- MgNiP2O7 in P1: r2SCAN+U modulus of rigidity (G) 60 GPa, Young's modulus of elasticity 154 GPa
- BaNb₃S₆ in #189: r2SCAN modulus of rigidity (G) 34 GPa, Young's modulus of elasticity 87 GPa
- LiCaSnCl₅ in #1: r2SCAN+rVV10 modulus of rigidity (G) 6 GPa, Young's modulus of elasticity 15 GPa
- RhCuSi in Pnma: PBEsol modulus of rigidity (G) 36 GPa, Young's modulus of elasticity 101 GPa
- MnNi6Cu in Fm-3m: r2SCAN modulus of rigidity (G) 85 GPa, Young's modulus of elasticity 222 GPa
- Ag2BiNi2V2O8(AsO4) in I41/acd: r2SCAN+U modulus of rigidity (G) 44 GPa, Young's modulus of elasticity 117 GPa
- tellurium dioxide in #19: r2SCAN+D4 modulus of rigidity (G) 32 GPa, Young's modulus of elasticity 72 GPa [measured: TeO2 (amorphous): Young's modulus = 50.7 GPa (298 K, ultrasonic); TeO2 (tetragonal, P41212): shear modulus = 20.42 GPa (293 K, Hill average from single-crystal constants, ultrasonic pulse)]
- LiInSeS in P3m1: r2SCAN modulus of rigidity (G) 22 GPa, Young's modulus of elasticity 57 GPa
- CsBa₄SrTa₃Nb₃O₁₈ in #25: r2SCAN modulus of rigidity (G) 103 GPa, Young's modulus of elasticity 261 GPa
- TcRu in #51: r2SCAN modulus of rigidity (G) 191 GPa, Young's modulus of elasticity 481 GPa
- yttrium tritelluride in #11: r2SCAN+rVV10 modulus of rigidity (G) 12 GPa, Young's modulus of elasticity 31 GPa
- Co₄Cr₂O₉ in #165: r2SCAN modulus of rigidity (G) 147 GPa, Young's modulus of elasticity 372 GPa
- molybdenum sesquisulfide in #2: r2SCAN+rVV10 modulus of rigidity (G) 69 GPa, Young's modulus of elasticity 171 GPa
- Li₂W₄O₈I₃Br₇ in #2: r2SCAN+rVV10 modulus of rigidity (G) 17 GPa, Young's modulus of elasticity 44 GPa
- BaNiO₂ in #63: r2SCAN+U+rVV10 modulus of rigidity (G) 35 GPa, Young's modulus of elasticity 94 GPa
- bismuth iron chromium oxide in #4: r2SCAN modulus of rigidity (G) 69 GPa, Young's modulus of elasticity 173 GPa